Computed values

formula  symmetry  case  theory  remark  result
Ni4BGe  P4/mmm  on the lattice of Ni4BSi  DFT-PBEsol  -  single-crystal elastic constant C33 322.2 GPa; single-crystal elastic constant C44 37.95 GPa; Poisson's ratio (Voigt–Reuss–Hill average) 0.392; polycrystalline P-wave velocity 6.247 km/s; polycrystalline transverse sound velocity 2.632 km/s; elastic Debye temperature θD 403.0 K
O8Ta3V  I-42m  -  SevenNet-l3i5 (machine-learned potential)  -  cell volume per atom 10.7 Å^3/atom
AlCoCu  P3m1  -  DFT-PBEsol  -  single-crystal elastic constant C13 86.46 GPa; single-crystal elastic constant C33 265.8 GPa; single-crystal elastic constant C44 68.44 GPa; maximum local spin moment 1.745 μ_B; Poisson's ratio (Voigt–Reuss–Hill average) 0.308; polycrystalline P-wave velocity 5.829 km/s
PbS4Zn3  R3m  -  hybrid DFT (HSE06)  -  calculated E_gap 1.42 eV
Al6CuLa6PdSi4  P-62m  -  PET-MAD-S 1.6 (machine-learned potential)  -  single-crystal elastic constant C44 55.93 GPa; Poisson's ratio (Voigt–Reuss–Hill average) 0.322; polycrystalline P-wave velocity 4.396 km/s; polycrystalline transverse sound velocity 2.251 km/s; elastic Debye temperature θD 266.7 K
CoPtNi2Si4  Pmm2  -  DFT (LDA)  doubtful: the average over energy may be far from the value at the Fermi level itself, and can even change the other way  electronic density of states near the Fermi level (within about 0.2 eV) 0.234 states/eV per atom
Al2As2Ga3P3  R3m  -  hybrid DFT (HSE06)  -  calculated E_gap 1.97 eV
C6H11Cl3O2  P21/c  at 2 GPa  rVV10  -  calculated E_gap 5.08 eV
Ni2Se3  R-3  -  WC  -  electronic density of states near the Fermi level (within about 0.2 eV) 0.598 states/eV per atom
B3Mg2  C2/m  using the Mg2C3 cell parameters  mTASK  doubtful: a control may not isolate what it is meant to, or may not be quite as described  electronic density of states near the Fermi level (within about 0.2 eV) 0.171 states/eV per atom
LuAu2  P6/mmm  +3.6% uniaxial strain along [0001]  DFT-PBEsol  -  lowest zone-center optical phonon frequency (negative if imaginary) 43.59 cm-1
HfSe2Te2Ti  Cm  -  HSE06+D3(BJ)  -  electronic density of states near the Fermi level (within about 0.2 eV) 0.135 states/eV per atom
Li2O  Pnma  ε_biax = -3% in the (100) plane  SevenNet-l3i5+D3(BJ) (machine-learned potential)  -  E_strained − E_unstrained 8.600 meV atom⁻¹; half-trace of the in-plane stress tensor (compression negative) -6.889 GPa
VCu3  P63/mmc  -  hybrid DFT (HSE06)  not the ground state  electronic density of states near the Fermi level (within about 0.2 eV) 0.338 states/eV per atom; spin polarization near EF 0.69 %; maximum local spin moment 2.464 μ_B; energy relative to the P4/mmm phase -38.21 meV atom⁻¹
B4CrTi  P6/mmm  -  DFT-PBEsol  -  electronic density of states near the Fermi level (within about 0.4 eV) 0.499 states/eV per atom
CoCuPt2  P4/mmm  -  PBEsol+SOC  -  electronic density of states near the Fermi level (within about 0.2 eV) 0.798 states/eV per atom; maximum local spin moment 1.893 μ_B; maximum on-site orbital magnetic moment (absolute value) 0.056 μ_B
PtTe5  Cmmm  -  DFT (r2SCAN)  -  formation energy per atom -0.15 eV/atom
AsGaSZn  R3m  +1.6% biaxial strain in (0001), no Poisson relaxation  r²SCAN+D3(BJ)-ATM  -  E_strained − E_unstrained 6.163 meV atom⁻¹; half-trace of the in-plane stress tensor (compression negative) 2.821 GPa
Mo4S3Te5  Cm  shear strain of +4.5% between the [001] and [010] directions  hybrid DFT (HSE06)  -  calculated direct band gap 1.384 eV
Ag6AlGaMg8  I4/mmm  -  DFT-PBEsol  -  formation energy per atom -0.19 eV/atom
CuInNi2Sn4  P-3m1  -  SevenNet-l3i5 (machine-learned potential)  -  B0 71 GPa
C8H10Se4  P21  -  r²SCAN-L  -  average electron effective mass 3.87 m_0
O10P3Sn2  Cm  -  DFT (r2SCAN)  -  cell volume per atom 13.0 Å^3/atom
Mn2Ni2PdPt  P4/mmm  -  DFT-PBEsol  -  formation energy per atom -0.02 eV/atom
AgCo  R-3m  -  DFT (r2SCAN)  -  cell volume per atom 14.4 Å^3/atom
In2NiPd  Pmm2  ε_biax = -0.5% in the (001) plane  DFT (r2SCAN)  -  first-shell Ni bond distance (max.) 3.198 Å; lattice strain perpendicular to the (001) planes 0.504 %
ReV  Imma  -  DFT (LDA)  -  electronic density of states near the Fermi level (within about 0.2 eV) 0.538 states/eV per atom; mean magnitude of the group velocity on the Fermi surface 5.886 10⁵ m/s
CoN5Zr4  I4/m  collinear AFM, moments changing sign from one (101) plane to the next  r²SCAN+rVV10  -  net spin moment 0.00 μB/atom
Al4Co3Pt  Im-3m  -  DFT (LDA)  -  cell volume per atom 11.8 Å^3/atom
Mg3La3Pt2Ag  P-62m  -  SCAN  doubtful: it includes the strain energy of another functional's geometry  formation energy per atom -0.85 eV/atom
GaRhZn2  P21/m  ε_biax = +0.5% in the (001) plane  PET-MAD-S 1.6 (machine-learned potential)  -  E_strained − E_unstrained 0.495 meV atom⁻¹; half-trace of the in-plane stress tensor (compression negative) 1.128 GPa
Cu2Nb  P6/mmm  -  DFT (r2SCAN)  -  electronic density of states near the Fermi level (within about 0.2 eV) 0.276 states/eV per atom; mean magnitude of the group velocity on the Fermi surface 5.796 10⁵ m/s; Hill shear modulus 88.52 GPa; VRH-averaged elastic modulus E 228.3 GPa; single-crystal elastic constant C11 320.9 GPa; single-crystal elastic constant C12 115.1 GPa